Calculated properties

Task: estimate the r²SCAN on HSE06 geometries result for a C_B-V_N pair in cubic BN (charge +1, spin 1/2, about C3v symmetry, nucleus: N with 1 C at 1.47 Å and 3 B at 1.58 to 1.59 Å, 1.47 Å from the atom with the most spin, mean of 3 alike) (remark: in a test radical the isotropic part was over 25% off the all-electron value).
Answer: ¹⁴N Fermi contact hyperfine constant 2.74 MHz and ¹⁴N anisotropic hyperfine constant b (A∥ = a + 2b) 1.99 MHz

Task: estimate the optB88-vdW//rev-vdW-DF2 result for the reaction RhO(Cp)* → RhO* + (Cp)* on Rh(100) (remark: the same calculation in rev-vdW-DF2 missed its lab check; a bond is so stretched that an adsorbate may be little more than its pieces).
Answer: energy barrier for the surface reaction from the adsorbed initial state 0.61 eV

Q: What does ωB97M-V/SMD//B3LYP-D4 give for aqueous-phase scission of the Si-N linkage of the cluster Si(OH)₃-NHSi(OH)₃ (model for Si3N4) by HO₂⁻, keeping the anion's O-O bond unbroken (3 further explicit waters, etchant at 1 mol/L, associative path) (remark: this method missed its lab check)?
A: The relative electronic energy of the product complex (separated reactants set to zero) is -113.2 kJ mol⁻¹.

Task: estimate the r²SCAN+rVV10 result for the band of the umbrella of CH3 bonded to Si (3 modes per cell) at the reacting site after the step Ge-H* + SiMe3(NMe2) → Ge-SiMe3* + HNMe2 on Ge(111):H with one H on every atop site (1.2 nm² cell) (remark: the product may have lower forms).
Answer: intensity-weighted ⟨ν̃_harm⟩ 1268 1/cm and harmonic frequency with H replaced by D 992 1/cm

Task: estimate the DFT-r2SCAN result for bulk Ge (Fd-3m) containing O_Ge defects at a site fraction of 1.56% (6.8×10²⁰ cm⁻³) (periodic array of neutral dopants, at the undoped r2SCAN lattice, site symmetry mm2, no spin-orbit coupling, conduction band edge taken at L) (remark: not checked against measurements; another form is close in energy, and other methods may prefer it; its carriers are neither clearly free nor bound).
Answer: doping shift of the fourth-lowest component of the split conduction band edge 0.203 eV and spectral weight of the fourth-lowest split conduction-band-edge level 26 %

Task: estimate the TASK on r²SCAN geometries result for Ga-site-doped GaSb (F-43m) with 2.7×10²⁰ C atoms per cm³ (1.56% of that sublattice) (periodic array of neutral dopants, at the undoped r2SCAN+rVV10 lattice, no spin-orbit coupling) (remark: not checked against measurements; the conduction band edge is ill-defined).
Answer: doping-induced shift of the lowest level of the split conduction band edge -0.851 eV, spectral weight of the lowest level formed by splitting of the conduction band edge Ec 20 %, doping-induced shift of the second-lowest level of the split conduction band edge 0.079 eV and CB-edge spectral weight in the 2nd-lowest split level 70 %

Task: estimate the r²SCAN on r²SCAN+rVV10 geometries result for a C atom (bonded to H and 2 O) of intact adsorbed HCOOH on hydroxylated (1̄11) surface of monoclinic HfO₂ (2.3 terminal OH/nm², 2.3 bridging OH/nm², 2.3 H₂O/nm²) (coverage 0.76 per nm²) (remark: at best metastable, as a reacted form is lower).
Answer: ground-state q_Bader(C) 1.65 e

Q: What does LAK on r²SCAN geometries give for an In atom (bonded to 4 O; to 5 O without the defect; 2.52 Å from the defect) at an O vacancy holding one H (charge +1; as H on metal; the missing O was bonded to 3 In and 1 Ga; nearest metals Ga at 1.9 Å, In at 2.3 Å, In at 2.5 Å, In at 2.8 Å and In at 3.5 Å) in In-Ga-Zn oxide (amorphous, 10:1:1 metal atomic ratio) (remark: such values missed their lab check, which had only other elements; a learned potential made the glass)?
A: The ¹¹⁵In quadrupole coupling C_Q (eQV_zz/h) is 247 MHz.

Q: What does DFT-r2SCAN give for Co_Ti in anatase O₂Ti in #141 (net spin 1 μB at charge 0 and 2 μB at charge -1, in a metastable form at charge -1) (remark: the same atoms are lower as another defect; a lower electronic state was found; such barriers missed their lab check, and real ones can be far lower)?
A: The electron capture barrier Eb (classical, CCD, initial charge state q = 0) is 0.04 eV and the Marcus activation energy for electron capture by the defect in charge state 0 is 0.04 eV.

Task: estimate the r²SCAN+rVV10//rev-vdW-DF2 result for the elementary step MoBr₄* + SiH₃* → MoBr₃* + SiH₃Br* on Si-terminated Mo₅Si₃(110) (remark: the same calculation in rev-vdW-DF2 missed its lab check; close to its periodic image, so may depend on the cell's size).
Answer: transition-state energy relative to the separately adsorbed reactants 1.20 eV

Task: estimate the HSE06 on r²SCAN geometries result for an O atom (bonded to 4 Zn; 3.93 Å from the defect) at interstitial H (charge -1; as a hydroxyl; nearest metals Zn at 2.4 Å, Zn at 2.4 Å, Zn at 2.6 Å, Zn at 2.8 Å and In at 2.9 Å) in amorphous In-Zn oxide (In:Zn = 1:5) (remark: such values missed their lab check; a learned potential made the glass; it may ionize in a larger cell; metals trap two of the electrons, and in HSE06 such forms are almost never as stable as charge +1).
Answer: ¹⁷O quadrupolar coupling constant C_Q 5.35 MHz

Task: estimate the transition-state theory on rev-vdW-DF2//r²SCAN+rVV10 result for the reaction O-H* + AlMe3 → O-AlMe2* + CH4 (first ligand exchange) on SiO₂(101̄0) α-quartz surface bearing 7.6 vicinal silanols/nm² (1.31 nm² cell) (remark: r2SCAN+rVV10 missed its lab check on barriers).
Answer: log10(rate/s⁻¹) per free site from the gas at 1 Torr, 300 °C 4.5, log10(rate/s⁻¹) per free site from the gas at 1 Torr, 400 °C 3.7, log10 of the rate constant in s⁻¹ from the adsorbed state at 100 °C 9.1, log10 of the rate constant in s⁻¹ from the adsorbed state at 200 °C 9.8, log10 of the rate constant in s⁻¹ from the adsorbed state at 300 °C 10.3 and log10 of the rate constant in s⁻¹ from the adsorbed state at 400 °C 10.6